First-principles data

[DFT (PBEsol)] La3LuCo4Sn2 (space group Amm2): magnetic moment per atom = 0.12 Bohr magnetons per atom
[DFT (r2SCAN)] RuPt3Al4 (space group P4/mmm): formation enthalpy = -0.98 eV atom⁻¹
[DFT (LDA)] Li2HgSnS2Te2 (space group Ama2) (remark: doubtful: it includes the strain energy of another functional's geometry): energy difference ΔE with respect to the Fmm2 ordered configuration = 80.48 meV/atom
[DFT (LDA)] ScMn2Al5 (space group I4/mmm), +1.6% biaxial strain in the (001) plane: magnetic moment per atom = 0.00 Bohr magnetons per atom
[DFT (PBEsol)] rock-salt TlCl (space group Fm-3m), +2% biaxial strain in the (110) plane (remark: doubtful): static k value = 22.6; vs measured: unstrained TlCl (Pm-3m): static permittivity = 31.9 (table mostly at 300 K)
[DFT (r2SCAN)] BaScAgSe3 (space group P21/m), -1.6% (001) biaxial strain: harmonic average of the effective mass of holes over crystal directions = 0.482 m_0, strain-induced change in total energy = 3.038 meV/atom, direction-averaged in-plane stress σip (positive for tension) = -1.047 GPa
[r2SCAN+D3(BJ)] Ag2HfCl6 (space group R-3): ρ = 4.693 g/cm³, average nearest-neighbor distance = 2.476 Å, unit cell dimension a = 6.567 Å, lattice parameter c = 17.25 Å, mean bond length between the Hf site and its 6 nearest neighbours = 2.445 Å
[DFT (r2SCAN)] PdNi5B2 (space group Immm): volume per atom = 10.1 A^3/atom
[DFT (PBEsol)] TiBi2FeO6 (space group R3): volume per atom = 12.3 A^3/atom
[HSE06+D3(BJ)] SbPTe (space group P4/nmm): calculated band gap = 0.00 eV
[OFR2] Ge2TeSe6 (space group C2/m), +1.6% (010) biaxial strain, out-of-plane dimension fixed: density of states within about 0.2 eV of the Fermi energy = 0.147 states/eV per atom
[mBEEF] SrPd2AsP3 (space group Imm2): density of states within about 0.2 eV of the Fermi energy = 0.189 states/eV per atom
[M06-SX] InGaSe2 (space group P42/m): calculated band gap = 2.36 eV
[PBEsol+DMFT] Fe3Al (space group I4/mmm): largest local d moment surviving at long times in the paramagnet = 2.199 Bohr magnetons, largest instantaneous d-shell moment m_inst = 2.531 Bohr magnetons
[DFT (r2SCAN)] Fe3Cd (space group Pm-3n): formation enthalpy = 0.36 eV atom⁻¹
[hybrid DFT (HSE06)] Ba3IrO6 (space group C2/m), +2.4% (010) biaxial strain, out-of-plane dimension fixed: calculated band gap = 1.68 eV